Simulation summary

| Crystal | Symmetry | Functional | Remark | Energy of mixing from CaLaIr4P4 and CaLaIr4As4 in the P4/mmm structure [meV/atom] |
|---|---|---|---|---|
| Ca2La2Ir8As7P | I4mm | PET-OMat-S (machine-learned potential) | doubtful: the cell and its end members may not have kept one structure | -1.992 |